At the GGA-PBEsol level, the point defect Sn_Cr (next to 2 Cr and 6 V) in V3Cr3Mn2 in Pmmm (on 1 of 12 sublattice sites) shows a density of states within about 0.4 eV of the Fermi level of 0.653 states/eV per atom.
According to GGA-PBEsol, the point defect Cd_Au in Zr2PdAu in P4/mmm (on 1 of 8 sublattice sites) has a density of states within about 0.4 eV of the Fermi level of 0.969 states/eV per atom.
At the HSE level, the point defect In_Mg (11-fold site) in BaMg6Ag4 in P-6m2 (on 1 of 18 sublattice sites) shows a density of states within about 0.4 eV of the Fermi level of 0.466 states/eV per atom.
According to SOGGA, the point defect V_Y^{×} in YNiO3 in R-3c (40-atom simulation cell) has a density of states within about 0.4 eV of the Fermi level of 0.412 states/eV per atom, a net spin moment of the cell of 3.076 μB and a largest spin moment on one atom of 0.369 μB.
At the GGA-PBEsol level, the point defect Bi_Ta in TaSi2 in P3112 (on 1 of 9 sublattice sites) shows a density of states within about 0.4 eV of the Fermi level of 0.321 states/eV per atom.
At the HSE12s level, the point defect Zr_Ni^{×} (site 2 of 4) in ZrNi8Zn3 in P3m1 (36-atom simulation cell) shows a density of states within about 0.4 eV of the Fermi level of 0.499 states/eV per atom.
According to HSE, the point defect V_Rh^{×} in Ca6RhPt in P-31c (32-atom simulation cell) has a density of states within about 0.4 eV of the Fermi level of 0.502 states/eV per atom.
At the r2SCAN+rVV10 level, the point defect Ni_Co^{×} in MnFe5CoNi in Immm (32-atom simulation cell) shows a density of states within about 0.4 eV of the Fermi level of 0.711 states/eV per atom, a spin polarisation near the Fermi level of -51.15 %, a net spin moment of the cell of 77.88 μB and a largest spin moment on one atom of 2.993 μB.
At the TASK level, a neutral Ti-on-Cu antisite (4-fold site) in Ti3Cu3S8 in R-3m (28-atom cell) shows a density of states within about 0.4 eV of the Fermi level of 0.430 states/eV per atom.
At the HSE03 level, the point defect Pt_Pd (next to 3 Al and 8 Mg) in ordered Mg2PdGa0.5Al0.5 in P-6m2 (on 1 of 8 sublattice sites) (remark: doubtful) shows a density of states within about 0.4 eV of the Fermi level of 0.245 states/eV per atom.
At the r2SCAN+SOC level, the point defect Na_Zr (14-fold site) in Zr6RuBi2 in P31m (on 1 of 18 sublattice sites) shows a density of states within about 0.4 eV of the Fermi level of 0.772 states/eV per atom.
At the LDA level, the point defect Ga_Sn (next to 4 Si) in ordered Si0.5Sn0.5 in Cm (25% Ga doping) shows a density of states within about 0.4 eV of the Fermi level of 0.239 states/eV per atom.
According to SOGGA11, L12 TaCo3 in Pm-3m has a density of states within about 0.4 eV of the Fermi level of 1.248 states/eV per atom.
At the r²SCAN level, the point defect Cd_Co in L10 CoPt (on 1 of 16 sublattice sites) shows a density of states within about 0.4 eV of the Fermi level of 0.782 states/eV per atom, a spin polarisation near the Fermi level of -63.27 %, a net spin moment of the cell of 36.25 μB and a largest spin moment on one atom of 2.170 μB.
According to GGA-PBEsol, the point defect Mg_Ca in Ca2PtAl3 in R-3m (12.5% Mg doping) has a density of states within about 0.4 eV of the Fermi level of 0.450 states/eV per atom.
At the HSE12s level, Ca3Pd2Ga3Ge in P31m shows a density of states within about 0.4 eV of the Fermi level of 0.315 states/eV per atom.
At the optB86b-vdW level, Si substituting for Al (site 5 of 5) in TiNiAl5 in R3m (1 in 20) shows a density of states within about 0.4 eV of the Fermi level of 0.513 states/eV per atom.
According to r²SCAN, a neutral Sn-on-Zn antisite in Rh2ZnSn4 in R-3m (28-atom cell) has a density of states within about 0.4 eV of the Fermi level of 0.396 states/eV per atom.
According to optPBE-vdW, the point defect Pt_Zr^{×} in ZrPt6Al in P4/mmm (32-atom simulation cell) has a density of states within about 0.4 eV of the Fermi level of 0.681 states/eV per atom.
At the r2SCAN+rVV10 level, the point defect O_i^{×} in IrCoPbO6 in P312 (27-atom simulation cell) shows a density of states within about 0.4 eV of the Fermi level of 0.406 states/eV per atom, a spin polarisation near the Fermi level of -0.82 % and a largest spin moment on one atom of 0.896 μB.
At the MS1 level, the point defect Si_Au^{×} (8-fold site) in CaAu6Si2 in P4/mmm (36-atom simulation cell) shows a density of states within about 0.4 eV of the Fermi level of 0.303 states/eV per atom.
According to LDA, a neutral O interstitial in TiMo2NbS8 in Imm2 (24-atom cell) has a density of states within about 0.4 eV of the Fermi level of 0.251 states/eV per atom, a net spin moment of the cell of 0.001 μB and a largest spin moment on one atom of 0.001 μB.
At the GGA-PBEsol level, Hf5In in P-62m shows a density of states within about 0.4 eV of the Fermi level of 0.832 states/eV per atom.
According to LDA, a neutral Mo vacancy (site 2 of 3) in TiMo3Te8 in Pmm2 (24-atom cell) has a density of states within about 0.4 eV of the Fermi level of 0.749 states/eV per atom.
According to r²SCAN, the point defect B_i^{×} in MgLa2CBi in P4/mmm (40-atom simulation cell) has a density of states within about 0.4 eV of the Fermi level of 0.408 states/eV per atom.
According to MS1, the point defect Sb_Sn in Ta5VSn2 in P-4m2 (on 1 of 8 sublattice sites) has a density of states within about 0.4 eV of the Fermi level of 0.995 states/eV per atom.
At the r2SCAN+SOC level, the point defect W_Zr in ordered Hf0.25Zr0.5Ti0.25Si2 in Amm2 (on 1 of 8 sublattice sites) shows a density of states within about 0.4 eV of the Fermi level of 0.303 states/eV per atom.
At the GGA-PBEsol level, Ti2TaNb8 in C2/m shows a density of states within about 0.4 eV of the Fermi level of 1.468 states/eV per atom.
At the MS0 level, NdPdGe2 in Cmcm shows a density of states within about 0.4 eV of the Fermi level of 0.700 states/eV per atom, a spin polarisation near the Fermi level of 44.73 % and a largest spin moment on one atom of 2.680 μB.
According to r²SCAN, the point defect Fe_Cu (site 1 of 2) in Zr2PtPdCu2In2 in P-4m2 (on 1 of 8 sublattice sites) has a density of states within about 0.4 eV of the Fermi level of 0.417 states/eV per atom, a spin polarisation near the Fermi level of -4.92 %, a net spin moment of the cell of 2.708 μB and a largest spin moment on one atom of 2.641 μB.
According to mBEEF, a neutral Rh-on-Al antisite (site 4 of 4) in Rh2Ni5Al7 in P2/m (28-atom cell) has a density of states within about 0.4 eV of the Fermi level of 0.488 states/eV per atom.
At the HSE level, the point defect Ir_i^{×} in Ba2Rh3IrSn4 in P-4m2 (30-atom simulation cell) shows a density of states within about 0.4 eV of the Fermi level of 0.446 states/eV per atom.